First-principles data

LaScCu4 in P6/mmm, (10-10) surface, 7.3 Å film | PET-OMAD-S (machine-learned potential) | γ<sub>surf</sub> 1.30 J/m^2
PuGe<sub>3</sub> in Pm-3m, cubic, (111) surface plane, 4.8 Å thick layer | PBEsol (remark: not the ground state) | γ<sub>surf</sub> 1.11 J/m^2
YbZnSn in P6<sub>3</sub>mc, hexagonal, (10-10) surface plane, 4.0 Å thick layer | r²SCAN | γ<sub>surf</sub> 1.07 J/m^2
RhPt<sub>2</sub>Zn<sub>3</sub> in P4/mmm, tetragonal, (101) surface plane, 11.4 Å thick layer | PET-OMat-S (machine-learned potential) | γ<sub>surf</sub> 1.66 J/m^2
GdAu<sub>2</sub>In in Fm-3m, cubic, (110) surface plane, 7.3 Å thick layer | PBEsol | γ<sub>surf</sub> 1.04 J/m^2
IrNi in I4<sub>1</sub>/amd, tetragonal, (001) surface plane, 11.2 Å thick layer | r²SCAN | γ<sub>surf</sub> 3.14 J/m^2
SrCu2SiS4 in I-42m, (100) surface, 15.3 Å film | LDA (remark: doubtful: it includes the strain energy of another functional's geometry) | γ<sub>surf</sub> 0.68 J/m^2
sodium peroxide (NaO) in Immm, orthorhombic, (010) surface plane, 12.1 Å thick layer | r²SCAN | γ<sub>surf</sub> 0.58 J/m^2
Ta<sub>4</sub>N<sub>5</sub> in I4/m, tetragonal, (100) surface plane, 6.8 Å thick layer | MACE-MPA-0 (machine-learned potential) | γ<sub>surf</sub> 1.90 J/m^2
Sc<sub>3</sub>Se<sub>2</sub>S in Immm, orthorhombic, (100) surface plane, 7.5 Å thick layer | HSE06 (remark: doubtful: it includes the strain energy of another functional's geometry) | γ<sub>surf</sub> 0.92 J/m^2
RhPd5 in P4/mmm, (101) surface, 10.6 Å film | HSE06 (remark: doubtful: it includes the strain energy of another functional's geometry) | γ<sub>surf</sub> 1.68 J/m^2
ScCo<sub>2</sub>BSi in I4mm, tetragonal, (100) surface plane, 7.2 Å thick layer | PET-OMat-S (machine-learned potential) | γ<sub>surf</sub> 2.40 J/m^2
MgHg<sub>2</sub>S<sub>3</sub> in Cmc2<sub>1</sub>, orthorhombic, (100) surface plane, 6.1 Å thick layer | N12 (remark: doubtful: it includes the strain energy of another functional's geometry) | γ<sub>surf</sub> 0.15 J/m^2
Fe<sub>4</sub>CoPd<sub>2</sub>Ni in P4mm, tetragonal, (110) surface plane, 9.4 Å thick layer | r²SCAN (remark: doubtful: it includes the strain energy of another functional's geometry) | γ<sub>surf</sub> 2.11 J/m^2
Ca<sub>2</sub>RhF<sub>8</sub> in C2/m, monoclinic, (100) surface plane, 9.0 Å thick layer | SevenNet-l3i5 (machine-learned potential) | γ<sub>surf</sub> 0.44 J/m^2
Ti<sub>2</sub>RuB<sub>2</sub> in P4/mbm, tetragonal, (100) surface plane, 5.8 Å thick layer | r²SCAN | γ<sub>surf</sub> 3.67 J/m^2
MnBiS<sub>2</sub>Cl in Pnma, orthorhombic, (010) surface plane, 5.7 Å thick layer | PBEsol (remark: not the ground state) | γ<sub>surf</sub> 0.60 J/m^2
Lu<sub>4</sub>Hf<sub>3</sub>O<sub>12</sub> in P-1, triclinic, (001) surface plane, 12.4 Å thick layer | SevenNet-l3i5 (machine-learned potential) | γ<sub>surf</sub> 1.60 J/m^2
RhCo<sub>4</sub> in I4/mmm, tetragonal, (110) surface plane, 5.4 Å thick layer | MACE-MPA-0 (machine-learned potential) | γ<sub>surf</sub> 2.41 J/m^2
HfGe in Cmcm, orthorhombic, (001) surface plane, 9.6 Å thick layer | r²SCAN | γ<sub>surf</sub> 1.49 J/m^2
Ag<sub>2</sub>GeS<sub>2</sub>Te in Imm2, orthorhombic, (010) surface plane, 17.8 Å thick layer | vdW-DF2 (remark: doubtful: it includes the strain energy of another functional's geometry) | γ<sub>surf</sub> 0.35 J/m^2
In<sub>2</sub>AuCoSb<sub>2</sub> in R-3m, rhombohedral, (11-20) surface plane, 8.9 Å thick layer | r²SCAN+rVV10 | γ<sub>surf</sub> 0.91 J/m^2
ScZr<sub>2</sub>Au<sub>6</sub> in C2/m, monoclinic, (100) surface plane, 8.6 Å thick layer | SG4 (remark: doubtful: it includes the strain energy of another functional's geometry) | γ<sub>surf</sub> 1.97 J/m^2
TiNi4 in I4/m, (110) surface, 15.9 Å film | MEAM (force field) | γ<sub>surf</sub> 2.14 J/m^2
MnAu<sub>5</sub>Cu<sub>6</sub> in Immm, orthorhombic, (001) surface plane, 11.8 Å thick layer | r²SCAN | γ<sub>surf</sub> 1.26 J/m^2
SrSnS2 in Cm, (010) surface, 8.8 Å film | r²SCAN | γ<sub>surf</sub> 0.30 J/m^2
Ca<sub>3</sub>AgIn<sub>2</sub> in P4/mmm, tetragonal, (110) surface plane, 7.8 Å thick layer | rev-vdW-DF2 (remark: doubtful: it includes the strain energy of another functional's geometry) | γ<sub>surf</sub> 0.76 J/m^2
Ti<sub>2</sub>MoAu in Fm-3m, cubic, (110) surface plane, 11.1 Å thick layer | HISS (remark: doubtful: it includes the strain energy of another functional's geometry) | γ<sub>surf</sub> 2.24 J/m^2
IrCu<sub>3</sub> in P6<sub>3</sub>/mmc, hexagonal, (10-10) surface plane, 13.4 Å thick layer | r²SCAN | γ<sub>surf</sub> 2.08 J/m^2
Ta<sub>2</sub>SnO<sub>6</sub> in C2/m, monoclinic, (010) surface plane, 3.8 Å thick layer | HISS (remark: doubtful: it includes the strain energy of another functional's geometry) | γ<sub>surf</sub> 0.58 J/m^2
SrAuGa<sub>2</sub>Sn in Imm2, orthorhombic, (010) surface plane, 9.3 Å thick layer | PBEsol | γ<sub>surf</sub> 0.75 J/m^2
Ti<sub>4</sub>Fe in I4/m, tetragonal, (100) surface plane, 7.1 Å thick layer | HSE06 (remark: doubtful: it includes the strain energy of another functional's geometry) | γ<sub>surf</sub> 2.61 J/m^2